ZrSnSe3Te (P3m1)
functional: rVV10
E_form: -0.72 eV per atom

Ba2In2O5 (I-42m)
functional: PBEsol+D3(BJ)
remark: doubtful: it includes the strain energy of another functional's geometry
E_form: -2.17 eV per atom

Pb2SnZnS4 (Pm)
functional: MACE-MPA-0 (machine-learned potential)
remark: doubtful: it relaxed to a cell whose proportions differ from the given one's by over 8%
E_form: -0.47 eV per atom

SrRu2P2 (I4/mmm)
functional: SOGGA
E_form: -0.94 eV per atom